Computed values

| formula | symmetry | system | method | electronic density of states near the Fermi level (within about 0.4 eV) [states/eV per atom] |
|---|---|---|---|---|
| Ta7Ir6 | R-3m | Zr substituting for Ta (15-fold site), 1 in 28 | HISS | 0.620 |
| Co$_{4}$Si$_{5}$ | No. 11 | ruthenium replacing cobalt (site 1 of 4), site fraction 1/16 | r²SCAN+rVV10 | 0.349 |